| Formula | Symmetry | Functional | Result |
|---|---|---|---|
| TaPd2Cu | I4/mmm | DFT (r2SCAN) | crystal density 13.08 g/cm³; E_coh per atom 5.33 eV atom⁻¹; Fermi-level density of states 0.445 per eV per atom |
| BeZn3MgSe5 | P3m1 | DFT (r2SCAN) | crystal density 4.77 g/cm³; energy relative to the most stable decomposition products 76 meV atom⁻¹; E_coh per atom 3.17 eV atom⁻¹ |